r²SCAN+SOC gives CaCuRhF6 (calcium copper rhodium fluoride) (space group No. 102) a SOC-induced valence-band spin splitting of 8 meV, a valence-band spin-splitting coefficient α of 0.07 eV Å and a conduction band spin-splitting energy of 0.00 meV.